First-principles data

## gas-phase reaction GeCl2(PH3) → GeCl2 + PH3
PBE0-D3(BJ) results
d(Ge-P) to the leaving ligand in the reactant: 2.592 Å
Wiberg-Mayer bond order to the leaving group (total): 0.61
relaxed force constant of the cleaved bond, before cleavage: 42 N/m
total Bader charge of the departing ligand in the reactant complex: 0.18 e
vertical bond dissociation energy, electronic energy only: 69 kJ/mol